5-layer stack of InSe in AbbA BccB CaaC BccB CaaC stacking, sites lettered from the bottom, anions in capitals | DFT (LDA) (remark: not checked against measurements) | interlayer distance between the facing atomic planes of layers 1 and 2 from the bottom 2.869 Å | interlayer distance between the facing atomic planes of layers 2 and 3 from the bottom 2.870 Å | interlayer distance between the facing atomic planes of layers 3 and 4 from the bottom 2.872 Å | interlayer distance between the facing atomic planes of layers 4 and 5 from the bottom 2.871 Å
6-layer stack of BN in Ab Bc Ca Ab Bc Ab stacking, sites lettered from the bottom, anions in capitals | rev-vdW-DF2 (remark: not checked against measurements) | interlayer distance between the facing atomic planes of layers 1 and 2 from the bottom 3.272 Å | interlayer distance between the facing atomic planes of layers 2 and 3 from the bottom 3.261 Å | interlayer distance between the facing atomic planes of layers 3 and 4 from the bottom 3.260 Å | interlayer distance between the facing atomic planes of layers 4 and 5 from the bottom 3.261 Å | interlayer distance between the facing atomic planes of layers 5 and 6 from the bottom 3.272 Å
6-layer WSe2 stacked AbA BcB AbA CaC BcB CaC from bottom to top, sites lettered from the bottom, anions in capitals | rev-vdW-DF2 (remark: not checked against measurements; sensitive to the choice of valence shells) | interlayer distance between the facing atomic planes of layers 1 and 2 from the bottom 3.183 Å | interlayer distance between the facing atomic planes of layers 2 and 3 from the bottom 3.184 Å | interlayer distance between the facing atomic planes of layers 3 and 4 from the bottom 3.185 Å | interlayer distance between the facing atomic planes of layers 4 and 5 from the bottom 3.185 Å | interlayer distance between the facing atomic planes of layers 5 and 6 from the bottom 3.184 Å
a 3-layer stack of α-In2Se3 (fourfold side down) in AbBcA CaAbC BcCaB stacking, sites lettered from the bottom, anions in capitals | optB86b-vdW (remark: not checked against measurements; rough, as the gap is nearly or fully closed; sensitive to the choice of valence shells) | interlayer distance between the facing atomic planes of layers 1 and 2 from the bottom 3.034 Å | interlayer distance between the facing atomic planes of layers 2 and 3 from the bottom 3.033 Å